Simulation summary

Q: What does G0W0 with the Bethe-Salpeter equation (from r2SCAN) give for SrBi₄Ti₄O₁₅ in Cmc2₁, No. 36?
A: The calculated optical gap E_opt from G_0W_0 plus the Bethe-Salpeter equation is 3.87 eV, the energy of the lowest-lying direct excitonic state at the G₀W₀+BSE level is 3.94 eV and the calculated binding energy of the exciton associated with the optical gap is 0.46 eV.

Q: What does G0W0 with the Bethe-Salpeter equation (from r2SCAN) give for Rb₃Se₅ in P1, No. 1?
A: The calculated optical gap E_opt from G_0W_0 plus the Bethe-Salpeter equation is 1.34 eV, the energy of the lowest-lying direct excitonic state at the G₀W₀+BSE level is 1.37 eV and the calculated binding energy of the exciton associated with the optical gap is 0.33 eV.